DFT results

At the DFT (PBE) level, CuInSe2 (P-4m2) shows a computed energy gap of 0.0 eV. In experiments on CuInSe2 (chalcopyrite, I-42d), the band gap is 1.05 eV.
According to DFT (PBE), cubic ordered Sn0.375Si0.625 (P-43m) ([111] axis strained uniaxially by +2.4%) has a computed energy gap of 0.4 eV.
According to BLYP, trigonal ordered Si0.5Sn0.5 (P3m1) has a computed energy gap of 0.0 eV.
According to WC, tiemannite (mercury selenide) has a computed energy gap of 0.0 eV. In experiments on HgSe (F-43m), the band gap is 0.0 eV (zero-gap material).